Compound, Symmetry, Case, Functional, Result
Ta-Zr-Nb compound Ta8ZrNb3, C2/m, -, PET-OMAD-S (machine-learned potential), formation energy from the elements 0.03 eV/atom
Ni-Cu-Al compound NiCu3Al2, P-3m1, -, HSE06 hybrid DFT, calculated bandgap 0.00 eV
Pb5Se4Te, C2/m, +1.5% uniaxial strain along [001], HISS, calculated direct band gap 0.981 eV; strain energy per atom 1.065 meV/atom; uniaxial stress (tension positive) 0.769 GPa
WTiN (tungsten titanium nitride), C2/m, on the lattice of WMoN, DFT-LDA, density of states N(E) averaged over approximately EF ± 0.2 eV 0.708 states/eV per atom